We ran rev-vdW-DF2 on the band of the torsion of OH bonded to Si (one mode per cell) at the reacting site after the step O-H* + Mo(NtBu)2(NMe2)2 → O-Mo(NtBu)2(NMe2)* + HNMe2 on SiO2(101) (α-cristobalite, 4.9 single silanols/nm²) (cell area 1.6 nm²) (remark: not checked against measurements; the product may have lower forms) and found that its infrared intensity per cell for polarization perpendicular to the surface is 2.5 km/mol.